DFT results

compound  system  theory  average B–C distance over 3 C neighbors of the defect B atom closest to C [Å]  average B–Si distance over 3 Si neighbors of the defect B atom closest to Si [Å]  net μ_spin [μB]
4H-silicon carbide  B on the C site complexed with B on the Si site, polytype 4H, total charge Q = -1, local symmetry Cs  r²SCAN  1.702  1.930  1